Simulation summary

tetragonal Ga1 In1 Mg1 Te4 in I-4, no. 82, gap: HSE06, wavelength: 589, thickness: 500 by PBE with spin-orbit coupling, by independent particles and with the shift to HSE06's gap => ε∞ (IPA+SOC) 7.98